Simulation summary

[r2SCAN+U+rVV10] MnVOF5·4H2O (P21): formation enthalpy = -1.79 eV per atom
[r²SCAN] Y3Ni (Pnma): formation enthalpy = -0.21 eV per atom
[r²SCAN] LiCaMgSiN3 (C2/m): formation enthalpy = -1.20 eV per atom
[r2SCAN+U+rVV10] AgCoPO4 (P-1): formation enthalpy = -1.75 eV per atom